First-principles data

ZnGe2HfO5 (P3m1) by rVV10 => volume per atom 15.2 Å³ per atom
NbTi3Si2Ge2 (Pmmm) by PBE => DOS near EF (about ±0.2 eV) 0.605 states/eV per atom
Ag6InSi (P4/mmm), under biaxial strain of +1.5% in the (001) plane, other dimensions fixed by PET-OMat-S (machine-learned potential) => strain-induced change in total energy 4.043 meV atom⁻¹, average in-plane stress (tensile positive) 2.279 GPa
Sr2FeNbO6 (P4/mmm) by MACE-MPA-0 (machine-learned potential) => volume per atom 13.2 Å³ per atom